DFT results

Zinc on the carbon site in 4H-CSi (4H structure, hexagonal C site, charge-neutral, spin moment 2 μ$_{B}$, 1×10²⁰ defects per cm³, at 300 K in the relaxation time approximation) was studied in PBEsol (partly with r²SCAN force constants) + T-matrix and Boltzmann transport (remark: the same calculation in r2SCAN missed its lab check; leaves out scattering by the defect's spin or reorientation; may not be converged in the phonon mesh; from a small supercell, whose images affect the defect strongly; sensitive to a small gap between the defect's levels), where its frequency at which the cumulative κ$_{L}$ reaches 50% of its total equals 2.0 THz and its phonon mean free path ℓ at which the normalised accumulated κ is 50% equals 980 nm.
V_N in wurtzite AlN in P6$_{3}$mc (charge state +3, free-carrier scattering neglected, defect concentration 1 × 10²⁰ cm⁻³, T = 300 K, RTA) was studied in PBEsol (partly with r²SCAN force constants) + T-matrix and Boltzmann transport (remark: the same calculation in r2SCAN missed its lab check on dopants that give free carriers; the defect's scattering is probably a little low; a lower structure may have been missed; this charge state may not be the stable one), where its frequency at which the cumulative κ$_{L}$ reaches 50% of its total equals 3.1 THz and its phonon mean free path ℓ at which the normalised accumulated κ is 50% equals 440 nm.
Boron on the silicon site in β-N$_{4}$Si$_{3}$ (charge state -1, free-carrier scattering neglected, defect concentration 1 × 10²⁰ cm⁻³, T = 300 K, RTA) was studied in r²SCAN + T-matrix and Boltzmann transport (remark: this method missed its lab check on dopants that give free carriers; the defect's scattering is probably a little low; this method makes the pure crystal's conductivity far too high), where its frequency at which the cumulative κ$_{L}$ reaches 50% of its total equals 4.5 THz and its phonon mean free path ℓ at which the normalised accumulated κ is 50% equals 310 nm.
Within HSE06 (partly with r²SCAN force constants) + T-matrix and Boltzmann transport, N on P's site in zinc-blende GaP in F-43m (neutral, 1e20 defects/cm³, 300 K, relaxation-time approximation) (remark: the same calculation in r2SCAN missed its lab check) is found to have a frequency at which the cumulative κ$_{L}$ reaches 50% of its total of 1.9 THz and a phonon mean free path ℓ at which the normalised accumulated κ is 50% of 820 nm.
Lanthanum on the indium site in rhombohedral GaInO$_{4}$Zn in R3m (RTA, T = 300 K, defect concentration 1×10²⁰ cm⁻³, charge state 0, ordered model) was studied in HSE06 (partly with r²SCAN force constants) + T-matrix and Boltzmann transport (remark: the same calculation in r2SCAN missed its lab check; the real, disordered material conducts heat much less well), where its frequency at which the cumulative κ$_{L}$ reaches 50% of its total equals 1.7 THz and its phonon mean free path ℓ at which the normalised accumulated κ is 50% equals 190 nm.
Within r²SCAN + T-matrix and Boltzmann transport, carbon on the arsenic site in zinc-blende AlAs (charge state -1, free-carrier scattering neglected, defect concentration 1 × 10²⁰ cm⁻³, T = 300 K, RTA) (remark: this method missed its lab check on dopants that give free carriers; the defect's scattering is probably a little low) is found to have a frequency at which the cumulative κ$_{L}$ reaches 50% of its total of 1.8 THz and a phonon mean free path ℓ at which the normalised accumulated κ is 50% of 400 nm.
Within PBEsol (partly with r²SCAN force constants) + T-matrix and Boltzmann transport, a boron substitutional in c-Si (charge state -1, free-carrier scattering neglected, defect concentration 1 × 10²⁰ cm⁻³, T = 300 K, RTA) (remark: the same calculation in r2SCAN missed its lab check on dopants that give free carriers) is found to have a frequency at which the cumulative κ$_{L}$ reaches 50% of its total of 1.9 THz and a phonon mean free path ℓ at which the normalised accumulated κ is 50% of 1000 nm.
Within r²SCAN + T-matrix and Boltzmann transport, barium on the aluminum site in alpha-Al$_{2}$O$_{3}$ (RTA at 300 K, 1×10²⁰ cm⁻³ defects in the -1 charge state, Ba displaced from the lattice site on relaxation, without phonon–carrier scattering) (remark: this method missed its lab check on dopants that give free carriers; the defect's scattering is probably a little low) is found to have a frequency at which the cumulative κ$_{L}$ reaches 50% of its total of 4.6 THz and a phonon mean free path ℓ at which the normalised accumulated κ is 50% of 37 nm.
Within HSE06 (partly with r²SCAN force constants) + T-matrix and Boltzmann transport, a vacancy on As's site in zinc-blende GaAs in F-43m (charge +1, no free-carrier scattering, 1e20 defects/cm³, 300 K, relaxation-time approximation) (remark: the same calculation in r2SCAN missed its lab check on dopants that give free carriers; the defect's scattering is probably a little low; a lower structure may have been missed; this charge state may not be the stable one) is found to have a frequency at which the cumulative κ$_{L}$ reaches 50% of its total of 1.1 THz and a phonon mean free path ℓ at which the normalised accumulated κ is 50% of 210 nm.
Within r²SCAN + T-matrix and Boltzmann transport, V_Ga in β-Ga$_{2}$O$_{3}$ (octahedral Ga site, -3 charge state, phonon-carrier scattering neglected, defect concentration 1×10²⁰ cm⁻³, 300 K, RTA) (remark: this method missed its lab check on dopants that give free carriers; the defect's scattering is probably a little low; a lower structure may have been missed; this charge state may not be the stable one) is found to have a frequency at which the cumulative κ$_{L}$ reaches 50% of its total of 1.9 THz and a phonon mean free path ℓ at which the normalised accumulated κ is 50% of 75 nm.
Within HSE06 (partly with r²SCAN force constants) + T-matrix and Boltzmann transport, magnesium on the boron site in cubic BN in F$\bar{4}$3m (charge state -1, free-carrier scattering neglected, defect concentration 1 × 10²⁰ cm⁻³, T = 300 K, RTA) (remark: the same calculation in r2SCAN missed its lab check on dopants that give free carriers; the defect's scattering is probably a little low) is found to have a frequency at which the cumulative κ$_{L}$ reaches 50% of its total of 6.2 THz and a phonon mean free path ℓ at which the normalised accumulated κ is 50% of 460 nm.
Within r²SCAN + T-matrix and Boltzmann transport, carbon on the oxygen site in rutile O$_{2}$Sn in P4$_{2}$/mnm (charge state +4, off-site C (interstitial–vacancy-like), free-carrier scattering neglected, defect concentration 1×10²⁰ cm⁻³, 300 K, RTA) (remark: this method missed its lab check on dopants that give free carriers; the defect's scattering is probably a little low) is found to have a frequency at which the cumulative κ$_{L}$ reaches 50% of its total of 2.7 THz and a phonon mean free path ℓ at which the normalised accumulated κ is 50% of 20 nm.
An arsenic substitutional in cubic C in Fd$\bar{3}$m (charge state +1, free-carrier scattering neglected, defect concentration 1 × 10²⁰ cm⁻³, T = 300 K, RTA) was studied in r²SCAN + T-matrix and Boltzmann transport (remark: this method missed its lab check on dopants that give free carriers), where its frequency at which the cumulative κ$_{L}$ reaches 50% of its total equals 7.1 THz and its phonon mean free path ℓ at which the normalised accumulated κ is 50% equals 220 nm.
Within r²SCAN + T-matrix and Boltzmann transport, chromium on the boron site in cubic AsB (defect density 1e20 cm-3, +1 charge state, 2 unpaired spins, 300 K, BTE-RTA, electron-phonon scattering not included) (remark: this method missed its lab check on dopants that give free carriers; leaves out scattering by the defect's spin or reorientation) is found to have a frequency at which the cumulative κ$_{L}$ reaches 50% of its total of 3.2 THz and a phonon mean free path ℓ at which the normalised accumulated κ is 50% of 170 nm.
Within HSE06 (partly with r²SCAN force constants) + T-matrix and Boltzmann transport, an interstitial hydrogen atom in cubic MgO in Fm$\bar{3}$m (charge state +1, free-carrier scattering neglected, defect concentration 1 × 10²⁰ cm⁻³, T = 300 K, RTA) (remark: the same calculation in r2SCAN missed its lab check on dopants that give free carriers; the defect's scattering is probably a little low) is found to have a frequency at which the cumulative κ$_{L}$ reaches 50% of its total of 6.0 THz and a phonon mean free path ℓ at which the normalised accumulated κ is 50% of 29 nm.
La on Ga's site in wurtzite GaN in P63mc (neutral, 1e20 defects/cm³, 300 K, relaxation-time approximation) was studied in PBEsol (partly with r²SCAN force constants) + T-matrix and Boltzmann transport (remark: the same calculation in r2SCAN missed its lab check; from a small supercell, whose images affect the defect strongly), where its frequency at which the cumulative κ$_{L}$ reaches 50% of its total equals 3.6 THz and its phonon mean free path ℓ at which the normalised accumulated κ is 50% equals 140 nm.